RuO2 (P42/mnm), rutile-type structure, in tension along [110], other stresses relaxed
functional: DFT (PBEsol)
remark: the same calculation in r2SCAN missed its lab check; in r2SCAN an instability sets in before the peak
ideal tensile strength (ITS, first local maximum in true stress): 21.3 GPa

Cd substituting for Al at the Σ9 (221)[1-10] symmetric tilt grain boundary in fcc Al, one Cd atom per 0.48 nm² of boundary, pulled along its normal at 0 K with the lateral lattice held, 80-site bicrystal 5.6 Å across at its narrowest with boundaries 14 Å apart
functional: DFT (r2SCAN)
remark: not checked against measurements; usually a few % past an instability
ideal tensile strength (maximum normal stress): 9.7 GPa

Cu (Fm-3m), ordered alloy with Ge on 1 of 16 Cu sites, neutral Cu15Ge cell of symmetry Im-3m, in tension along [110], other stresses relaxed
functional: DFT (PBEsol)
remark: not checked against measurements; earlier instabilities weren't tested
ideal tensile strength (ITS, first local maximum in true stress): 5.04 GPa
critical engineering strain εc at peak tensile stress: 7.5 %
ideal tensile strength change (σ_alloy − σ_host)/σ_host: -11.2 %

InP (indium monophosphide) (F-43m), ordered alloy with antimony at a site fraction x = 1/8 on the phosphorus sublattice, neutral In8P7Sb cell of symmetry F-43m, in tension along [111], other stresses relaxed
functional: RPBE
remark: not checked against measurements; earlier instabilities weren't tested
ideal tensile strength (ITS, first local maximum in true stress): 8.17 GPa
critical engineering strain εc at peak tensile stress: 14 %
ideal tensile strength change (σ_alloy − σ_host)/σ_host: -12.1 %

Re (P63/mmc), in tension along [0001], other stresses relaxed
functional: DFT (PBEsol)
remark: the same calculation in r2SCAN missed its lab check; in r2SCAN the structure is unstable, or nearly so, even before it's strained; earlier instabilities weren't tested
ideal tensile strength (ITS, first local maximum in true stress): 58.9 GPa

orthorhombic PdSi (palladium monosilicide) (Pnma), MnP-type structure, axes b < a < c, in tension along [100], other stresses relaxed
functional: DFT (PBEsol)
remark: the same calculation in r2SCAN missed its lab check; in r2SCAN an instability sets in before the peak
ideal tensile strength (ITS, first local maximum in true stress): 14.8 GPa

hexagonal TiB2 (titanium diboride) (P6/mmm), AlB2-type structure, in tension along [10-10], other stresses relaxed
functional: DFT (PBEsol)
remark: the same calculation in r2SCAN missed its lab check
ideal tensile strength (ITS, first local maximum in true stress): 57.2 GPa

cubic GaSb (gallium(III) antimonide) (F-43m), under a constant hydrostatic pressure of 4 GPa, in tension along [100], other stresses relaxed, stress and strain counted from the hydrostatic state
functional: DFT (r2SCAN)
remark: not checked against measurements
ideal tensile strength (ITS, first local maximum in true stress): 15.8 GPa
critical engineering strain εc at peak tensile stress: 26.5 %

Ag (Fm-3m), in tension along [211], other stresses relaxed
functional: RPBE
remark: the same calculation in r2SCAN missed its lab check; in r2SCAN an instability sets in before the peak
ideal tensile strength (ITS, first local maximum in true stress): 5.40 GPa

hexagonal BeO (beryllium monoxide) (P6_3mc), wurtzite structure, in tension along [10-10], other stresses relaxed
functional: HSE06 on r2SCAN geometries
remark: the same calculation in r2SCAN missed its lab check
theoretical tensile strength (estimated at the strain of the r2SCAN stress peak): 39.2 GPa

tetragonal NbAl3 (niobium trialuminide) (I4/mmm), D022 structure, under a constant hydrostatic tension of 2 GPa, in tension along [100], other stresses relaxed, stress and strain counted from the hydrostatic state
functional: RPBE
remark: not checked against measurements; in r2SCAN an instability sets in before the peak
ideal tensile strength (ITS, first local maximum in true stress): 19.5 GPa
critical engineering strain εc at peak tensile stress: 15 %

tetragonal TaAl3 (tantalum trialuminide) (I4/mmm), D022 structure, under a constant hydrostatic pressure of 8 GPa, in tension along [001], other stresses relaxed, stress and strain counted from the hydrostatic state
functional: DFT (r2SCAN)
remark: not checked against measurements; in r2SCAN an instability sets in before the peak
ideal tensile strength (ITS, first local maximum in true stress): 42.0 GPa
critical engineering strain εc at peak tensile stress: 27.5 %

cubic W (wolfram) (Pm-3n), A15 structure, in tension along [110], other stresses relaxed
functional: DFT (r2SCAN)
remark: this method missed its lab check; in r2SCAN an instability sets in before the peak
ideal tensile strength (ITS, first local maximum in true stress): 36.4 GPa
ratio of theoretical strength to Young's modulus (σth/E): 0.110

orthorhombic Rh2Si (Pnma), Co2Si-type structure, axes b < a < c, in tension along [100], other stresses relaxed
functional: DFT (r2SCAN)
remark: this method missed its lab check
ideal tensile strength (ITS, first local maximum in true stress): 11.8 GPa
ratio of theoretical strength to Young's modulus (σth/E): 0.126

PtAl2 (Fm-3m), fluorite-type structure, in tension along [211], other stresses relaxed
functional: DFT (PBEsol)
remark: the same calculation in r2SCAN missed its lab check; in r2SCAN an instability sets in before the peak
ideal tensile strength (ITS, first local maximum in true stress): 7.15 GPa

cubic KTaO3 (potassium metatantalate) (Pm-3m), cubic perovskite structure, in tension along [100], other stresses relaxed
functional: RPBE
remark: the same calculation in r2SCAN missed its lab check; in r2SCAN an instability sets in before the peak
ideal tensile strength (ITS, first local maximum in true stress): 26.6 GPa

Mo (molybdenum) (Im-3m), ordered alloy with magnesium at a site fraction x = 1/16 on the molybdenum sublattice, neutral Mo15Mg cell of symmetry Pm-3m, in tension along [100], other stresses relaxed
functional: RPBE
remark: not checked against measurements; earlier instabilities weren't tested
ideal tensile strength (ITS, first local maximum in true stress): 23.1 GPa
critical engineering strain εc at peak tensile stress: 12.5 %
ideal tensile strength change (σ_alloy − σ_host)/σ_host: -15.6 %

Ge (Fd-3m), ordered alloy with In on 1 of 16 Ge sites, neutral Ge15In cell of symmetry F-43m, in tension along [111], other stresses relaxed
functional: DFT (r2SCAN)
remark: not checked against measurements; earlier instabilities weren't tested
ideal tensile strength (ITS, first local maximum in true stress): 12.8 GPa
critical engineering strain εc at peak tensile stress: 17.5 %
ideal tensile strength change (σ_alloy − σ_host)/σ_host: -12.1 %

rhombohedral GeTe (germanium(II) telluride) (R3m), polar rhombohedral structure, in tension along [10-1-1], other stresses relaxed
functional: HSE06 on r2SCAN geometries
remark: the same calculation in r2SCAN missed its lab check; a rough estimate, from a coarse k-mesh; the functionals may not fail in the same way
theoretical tensile strength (estimated at the strain of the r2SCAN stress peak): 1.88 GPa

cubic CdSe (cadmium(II) selenide) (F-43m), in tension along [100], other stresses relaxed
functional: DFT (r2SCAN)
remark: this method missed its lab check; in r2SCAN an instability sets in before the peak
ideal tensile strength (ITS, first local maximum in true stress): 18.9 GPa
ratio of theoretical strength to Young's modulus (σth/E): 0.775